Relaxed structures from a DFT study of these cases, among others:
- a bilayer of BiTeBr (Br-Bi-Te from the bottom) on BiTeBr (Te-Bi-Br from the bottom) in AbC AbC stacking; sites lettered from the bottom, anions in capitals
- a bilayer of BiTeBr (Br-Bi-Te from the bottom) on BiTeBr (Te-Bi-Br from the bottom) in AbC BcA stacking; sites lettered from the bottom, anions in capitals
- a bilayer of BiTeBr (Br-Bi-Te from the bottom) on BiTeBr (Te-Bi-Br from the bottom) midway between AbC AbC and AbC BcA stacking; sites lettered from the bottom, anions in capitals
- a bilayer of BiTeBr (Br-Bi-Te from the bottom) on BiTeBr (Te-Bi-Br from the bottom) in AbC CaB stacking; sites lettered from the bottom, anions in capitals
- a bilayer of BiTeBr (Br-Bi-Te from the bottom) on BiTeBr (Te-Bi-Br from the bottom) sliding from AbC AbC to AbC BcA stacking; sites lettered from the bottom, anions in capitals
- a bilayer of BiTeBr (Br-Bi-Te from the bottom) on BiTeBr (Te-Bi-Br from the bottom) with its upper layer shifted 1/6 of the cell's long diagonal from AbC CaB stacking; sites lettered from the bottom, anions in capitals
- a bilayer of BiTeBr (Br-Bi-Te from the bottom) on BiTeBr (Te-Bi-Br from the bottom) with its upper layer shifted 5/12 of the cell's long diagonal from AbC CaB stacking; sites lettered from the bottom, anions in capitals
- a bilayer of BiTeBr (Br-Bi-Te from the bottom) on BiTeBr (Te-Bi-Br from the bottom) with its upper layer shifted 7/12 of the cell's long diagonal from AbC CaB stacking; sites lettered from the bottom, anions in capitals

They can include metastable forms, forms that only their symmetry keeps from distorting, and reference structures, such as a clean host or a free molecule. Many lattices were held, and may come from another functional.

A free-standing sheet (1 Bi, 1 Br and 1 Te atoms), relaxed in r2SCAN+rVV10 with the lattice free:
3
Lattice="3.7034 -2.1382 0 3.7034 2.1382 0 0 0 18" pbc="T T F"
Te 0 0 7.209
Bi 2.469 0 8.964
Br 4.938 0 10.791

A free-standing sheet (2 Bi, 2 Br and 2 Te atoms), relaxed in r2SCAN+rVV10:
6
Lattice="3.7034 -2.1382 0 3.7034 2.1382 0 0 0 25" pbc="T T F"
Te 0 0 7.032
Bi 2.469 0 8.788
Br 4.938 0 10.614
Br 4.938 0 14.386
Bi 0 0 16.212
Te 2.469 0 17.968

A free-standing sheet (2 Bi, 2 Br and 2 Te atoms), relaxed in r2SCAN+rVV10 with the layers' lateral shift held:
6
Lattice="3.7034 -2.1382 0 3.7034 2.1382 0 0 0 25" pbc="T T F"
Te 0.004 0 7.185
Bi 2.48 0 8.94
Br 4.923 0 10.766
Br 6.187 0 14.234
Bi 1.224 0 16.06
Te 3.699 0 17.815

A free-standing sheet (2 Bi, 2 Br and 2 Te atoms), relaxed in r2SCAN+rVV10:
6
Lattice="3.7034 -2.1382 0 3.7034 2.1382 0 0 0 25" pbc="T T F"
Te 0 0 7.428
Bi 2.469 0 9.184
Br 4.938 0 11.008
Br 0 0 13.992
Bi 2.469 0 15.816
Te 4.938 0 17.572

A free-standing sheet (2 Bi, 2 Br and 2 Te atoms), relaxed in r2SCAN+rVV10 with the layers' lateral shift held:
6
Lattice="3.7034 -2.1382 0 3.7034 2.1382 0 0 0 25" pbc="T T F"
Te 7.405 0 7.384
Bi 2.462 0 9.14
Br 4.947 0 10.965
Br 0.608 0 14.035
Bi 3.093 0 15.86
Te 5.557 0 17.616

A free-standing sheet (2 Bi, 2 Br and 2 Te atoms), relaxed in r2SCAN+rVV10 with the layers' lateral shift held:
6
Lattice="3.7034 -2.1382 0 3.7034 2.1382 0 0 0 25" pbc="T T F"
Te 0 0 7.348
Bi 2.467 0 9.103
Br 4.94 0 10.927
Br 1.233 0 14.073
Bi 3.705 0 15.897
Te 6.172 0 17.652

A free-standing sheet (2 Bi, 2 Br and 2 Te atoms), relaxed in r2SCAN+rVV10 with the layers' lateral shift held:
6
Lattice="3.7034 -2.1382 0 3.7034 2.1382 0 0 0 25" pbc="T T F"
Te 0.002 0 7.383
Bi 2.471 0 9.138
Br 4.933 0 10.961
Br 1.856 0 14.039
Bi 4.318 0 15.862
Te 6.787 0 17.617

A free-standing sheet (2 Bi, 2 Br and 2 Te atoms), relaxed in r2SCAN+rVV10:
6
Lattice="3.7034 -2.1382 0 3.7034 2.1382 0 0 0 25" pbc="T T F"
Te 0 0 7.429
Bi 2.469 0 9.184
Br 4.938 0 11.007
Br 2.469 0 13.993
Bi 4.938 0 15.816
Te 0 0 17.571

A free-standing sheet (2 Bi, 2 Br and 2 Te atoms), relaxed in r2SCAN+rVV10 with the layers' lateral shift held:
6
Lattice="3.7034 -2.1382 0 3.7034 2.1382 0 0 0 25" pbc="T T F"
Te 7.403 0 7.184
Bi 2.46 0 8.94
Br 4.951 0 10.765
Br 3.69 0 14.235
Bi 6.182 0 16.06
Te 1.239 0 17.816

A free-standing sheet (1 Bi, 1 Br and 1 Te atoms), relaxed in r2SCAN+rVV10:
3
Lattice="3.7034 -2.1382 0 3.7034 2.1382 0 0 0 25" pbc="T T F"
Te 0 0 10.709
Bi 2.469 0 12.464
Br 4.938 0 14.291

A free-standing sheet (1 Bi, 1 Br and 1 Te atoms), relaxed in rev-vdW-DF2 with the lattice free:
3
Lattice="3.7058 -2.1395 0 3.7058 2.1395 0 0 0 18" pbc="T T F"
Te 0 0 7.19
Bi 2.471 0 8.967
Br 4.941 0 10.807

A free-standing sheet (2 Bi, 2 Br and 2 Te atoms), relaxed in rev-vdW-DF2:
6
Lattice="3.7058 -2.1395 0 3.7058 2.1395 0 0 0 25" pbc="T T F"
Te 0 0 7.022
Bi 2.471 0 8.799
Br 4.941 0 10.64
Br 4.941 0 14.36
Bi 0 0 16.201
Te 2.471 0 17.978

A free-standing sheet (2 Bi, 2 Br and 2 Te atoms), relaxed in rev-vdW-DF2 with the layers' lateral shift held:
6
Lattice="3.7058 -2.1395 0 3.7058 2.1395 0 0 0 25" pbc="T T F"
Te 0.004 0 7.17
Bi 2.481 0 8.946
Br 4.926 0 10.787
Br 6.192 0 14.213
Bi 1.224 0 16.054
Te 3.701 0 17.83

A free-standing sheet (2 Bi, 2 Br and 2 Te atoms), relaxed in rev-vdW-DF2:
6
Lattice="3.7058 -2.1395 0 3.7058 2.1395 0 0 0 25" pbc="T T F"
Te 0 0 7.421
Bi 2.471 0 9.197
Br 4.941 0 11.036
Br 0 0 13.964
Bi 2.471 0 15.803
Te 4.941 0 17.579

A free-standing sheet (2 Bi, 2 Br and 2 Te atoms), relaxed in rev-vdW-DF2 with the layers' lateral shift held:
6
Lattice="3.7058 -2.1395 0 3.7058 2.1395 0 0 0 25" pbc="T T F"
Te 7.409 0 7.372
Bi 2.463 0 9.149
Br 4.951 0 10.988
Br 0.607 0 14.012
Bi 3.096 0 15.851
Te 5.561 0 17.628

A free-standing sheet (2 Bi, 2 Br and 2 Te atoms), relaxed in rev-vdW-DF2 with the layers' lateral shift held:
6
Lattice="3.7058 -2.1395 0 3.7058 2.1395 0 0 0 25" pbc="T T F"
Te 0 0 7.332
Bi 2.468 0 9.108
Br 4.943 0 10.947
Br 1.233 0 14.053
Bi 3.708 0 15.892
Te 6.176 0 17.668

A free-standing sheet (2 Bi, 2 Br and 2 Te atoms), relaxed in rev-vdW-DF2 with the layers' lateral shift held:
6
Lattice="3.7058 -2.1395 0 3.7058 2.1395 0 0 0 25" pbc="T T F"
Te 0.002 0 7.36
Bi 2.472 0 9.137
Br 4.937 0 10.975
Br 1.857 0 14.025
Bi 4.321 0 15.863
Te 6.792 0 17.64

A free-standing sheet (2 Bi, 2 Br and 2 Te atoms), relaxed in rev-vdW-DF2:
6
Lattice="3.7058 -2.1395 0 3.7058 2.1395 0 0 0 25" pbc="T T F"
Te 0 0 7.402
Bi 2.471 0 9.179
Br 4.941 0 11.016
Br 2.471 0 13.984
Bi 4.941 0 15.821
Te 0 0 17.598

A free-standing sheet (2 Bi, 2 Br and 2 Te atoms), relaxed in rev-vdW-DF2 with the layers' lateral shift held:
6
Lattice="3.7058 -2.1395 0 3.7058 2.1395 0 0 0 25" pbc="T T F"
Te 7.407 0 7.167
Bi 2.461 0 8.943
Br 4.955 0 10.784
Br 3.692 0 14.216
Bi 6.185 0 16.057
Te 1.24 0 17.833

A free-standing sheet (1 Bi, 1 Br and 1 Te atoms), relaxed in rev-vdW-DF2:
3
Lattice="3.7058 -2.1395 0 3.7058 2.1395 0 0 0 25" pbc="T T F"
Te 0 0 10.692
Bi 2.471 0 12.468
Br 4.941 0 14.308

A free-standing sheet (1 Bi, 1 Br and 1 Te atoms), relaxed in optB86b-vdW with the lattice free:
3
Lattice="3.6939 -2.1327 0 3.6939 2.1327 0 0 0 18" pbc="T T F"
Te 0 0 7.187
Bi 2.463 0 8.967
Br 4.925 0 10.81

A free-standing sheet (2 Bi, 2 Br and 2 Te atoms), relaxed in optB86b-vdW:
6
Lattice="3.6939 -2.1327 0 3.6939 2.1327 0 0 0 25" pbc="T T F"
Te 0 0 7.022
Bi 2.463 0 8.801
Br 4.925 0 10.646
Br 4.925 0 14.354
Bi 0 0 16.199
Te 2.463 0 17.978

A free-standing sheet (2 Bi, 2 Br and 2 Te atoms), relaxed in optB86b-vdW with the layers' lateral shift held:
6
Lattice="3.6939 -2.1327 0 3.6939 2.1327 0 0 0 25" pbc="T T F"
Te 0.005 0 7.169
Bi 2.474 0 8.949
Br 4.909 0 10.793
Br 6.173 0 14.207
Bi 1.22 0 16.051
Te 3.689 0 17.831

A free-standing sheet (2 Bi, 2 Br and 2 Te atoms), relaxed in optB86b-vdW:
6
Lattice="3.6939 -2.1327 0 3.6939 2.1327 0 0 0 25" pbc="T T F"
Te 0 0 7.412
Bi 2.463 0 9.191
Br 4.925 0 11.034
Br 0 0 13.966
Bi 2.463 0 15.809
Te 4.925 0 17.588

A free-standing sheet (2 Bi, 2 Br and 2 Te atoms), relaxed in optB86b-vdW with the layers' lateral shift held:
6
Lattice="3.6939 -2.1327 0 3.6939 2.1327 0 0 0 25" pbc="T T F"
Te 7.385 0 7.364
Bi 2.455 0 9.144
Br 4.935 0 10.987
Br 0.606 0 14.013
Bi 3.086 0 15.856
Te 5.543 0 17.636

A free-standing sheet (2 Bi, 2 Br and 2 Te atoms), relaxed in optB86b-vdW with the layers' lateral shift held:
6
Lattice="3.6939 -2.1327 0 3.6939 2.1327 0 0 0 25" pbc="T T F"
Te 0 0 7.324
Bi 2.461 0 9.104
Br 4.927 0 10.946
Br 1.229 0 14.054
Bi 3.696 0 15.896
Te 6.157 0 17.676

A free-standing sheet (2 Bi, 2 Br and 2 Te atoms), relaxed in optB86b-vdW with the layers' lateral shift held:
6
Lattice="3.6939 -2.1327 0 3.6939 2.1327 0 0 0 25" pbc="T T F"
Te 0.002 0 7.353
Bi 2.465 0 9.133
Br 4.921 0 10.975
Br 1.851 0 14.025
Bi 4.308 0 15.867
Te 6.77 0 17.647

A free-standing sheet (2 Bi, 2 Br and 2 Te atoms), relaxed in optB86b-vdW:
6
Lattice="3.6939 -2.1327 0 3.6939 2.1327 0 0 0 25" pbc="T T F"
Te 0 0 7.395
Bi 2.463 0 9.174
Br 4.925 0 11.015
Br 2.463 0 13.985
Bi 4.925 0 15.826
Te 0 0 17.605

A free-standing sheet (2 Bi, 2 Br and 2 Te atoms), relaxed in optB86b-vdW with the layers' lateral shift held:
6
Lattice="3.6939 -2.1327 0 3.6939 2.1327 0 0 0 25" pbc="T T F"
Te 7.383 0 7.166
Bi 2.453 0 8.946
Br 4.94 0 10.79
Br 3.679 0 14.21
Bi 6.166 0 16.054
Te 1.236 0 17.834

A free-standing sheet (1 Bi, 1 Br and 1 Te atoms), relaxed in optB86b-vdW:
3
Lattice="3.6939 -2.1327 0 3.6939 2.1327 0 0 0 25" pbc="T T F"
Te 0 0 10.688
Bi 2.463 0 12.468
Br 4.925 0 14.312

A free-standing sheet (1 Bi, 1 Br and 1 Te atoms), relaxed in LDA with the lattice free:
3
Lattice="3.6467 -2.1054 0 3.6467 2.1054 0 0 0 18" pbc="T T F"
Te 0 0 7.22
Bi 2.431 0 8.976
Br 4.862 0 10.768

A free-standing sheet (2 Bi, 2 Br and 2 Te atoms), relaxed in LDA:
6
Lattice="3.6467 -2.1054 0 3.6467 2.1054 0 0 0 25" pbc="T T F"
Te 0 0 7.157
Bi 2.431 0 8.913
Br 4.862 0 10.71
Br 4.862 0 14.29
Bi 0 0 16.087
Te 2.431 0 17.843

A free-standing sheet (2 Bi, 2 Br and 2 Te atoms), relaxed in LDA with the layers' lateral shift held:
6
Lattice="3.6467 -2.1054 0 3.6467 2.1054 0 0 0 25" pbc="T T F"
Te 0.002 0 7.292
Bi 2.439 0 9.048
Br 4.853 0 10.845
Br 6.088 0 14.155
Bi 1.208 0 15.952
Te 3.644 0 17.708

A free-standing sheet (2 Bi, 2 Br and 2 Te atoms), relaxed in LDA:
6
Lattice="3.6467 -2.1054 0 3.6467 2.1054 0 0 0 25" pbc="T T F"
Te 0 0 7.567
Bi 2.431 0 9.323
Br 4.862 0 11.122
Br 0 0 13.878
Bi 2.431 0 15.677
Te 4.862 0 17.433

A free-standing sheet (2 Bi, 2 Br and 2 Te atoms), relaxed in LDA with the layers' lateral shift held:
6
Lattice="3.6467 -2.1054 0 3.6467 2.1054 0 0 0 25" pbc="T T F"
Te 7.291 0 7.511
Bi 2.424 0 9.267
Br 4.871 0 11.065
Br 0.599 0 13.935
Bi 3.046 0 15.733
Te 5.472 0 17.489

A free-standing sheet (2 Bi, 2 Br and 2 Te atoms), relaxed in LDA with the layers' lateral shift held:
6
Lattice="3.6467 -2.1054 0 3.6467 2.1054 0 0 0 25" pbc="T T F"
Te 0 0 7.473
Bi 2.428 0 9.229
Br 4.865 0 11.026
Br 1.213 0 13.974
Bi 3.649 0 15.771
Te 6.078 0 17.527

A free-standing sheet (2 Bi, 2 Br and 2 Te atoms), relaxed in LDA with the layers' lateral shift held:
6
Lattice="3.6467 -2.1054 0 3.6467 2.1054 0 0 0 25" pbc="T T F"
Te 0.002 0 7.502
Bi 2.432 0 9.258
Br 4.859 0 11.054
Br 1.826 0 13.946
Bi 4.253 0 15.742
Te 6.684 0 17.498

A free-standing sheet (2 Bi, 2 Br and 2 Te atoms), relaxed in LDA:
6
Lattice="3.6467 -2.1054 0 3.6467 2.1054 0 0 0 25" pbc="T T F"
Te 0 0 7.554
Bi 2.431 0 9.31
Br 4.862 0 11.105
Br 2.431 0 13.895
Bi 4.862 0 15.69
Te 0 0 17.446

A free-standing sheet (2 Bi, 2 Br and 2 Te atoms), relaxed in LDA with the layers' lateral shift held:
6
Lattice="3.6467 -2.1054 0 3.6467 2.1054 0 0 0 25" pbc="T T F"
Te 7.291 0 7.289
Bi 2.425 0 9.045
Br 4.87 0 10.842
Br 3.639 0 14.158
Bi 6.084 0 15.955
Te 1.218 0 17.711

A free-standing sheet (1 Bi, 1 Br and 1 Te atoms), relaxed in LDA:
3
Lattice="3.6467 -2.1054 0 3.6467 2.1054 0 0 0 25" pbc="T T F"
Te 0 0 10.726
Bi 2.431 0 12.482
Br 4.862 0 14.274

A free-standing sheet (2 Bi, 2 Br and 2 Te atoms), relaxed in r2SCAN+rVV10 with the layers' lateral shift held:
6
Lattice="3.7034 -2.1382 0 3.7034 2.1382 0 0 0 25" pbc="T T F"
Te 3.704 2.133 7.272
Bi 2.467 -0.01 9.028
Br 4.94 0.015 10.853
Br 1.233 0.52 14.147
Bi 3.705 0.545 15.972
Te 6.172 0.539 17.728
